1. amorphous InGaZnO4 of low density (4.75 g/cm³), O atom (bonded to 2 In and 1 Ga; 2.60 Å from the defect) at interstitial H (charge -1; as a hydroxyl; nearest metals In at 2.6 Å, Zn at 2.7 Å, In at 2.7 Å, Ga at 3.0 Å and Ga at 3.1 Å): r2SCAN (remark: not checked against measurements; a learned potential made the glass; metals trap two of the electrons, and in HSE06 such forms are almost never as stable as charge +1; without the cell's charged background, about 0.2 eV higher per unit of positive charge; with the core hole its sign may differ) initial-state O 1s core-level shift (CLS) from the mean O binding energy in the defect-free film 0.08 eV, initial-state O 1s core-level binding energy shift relative to the same atom in the defect-free structure -0.09 eV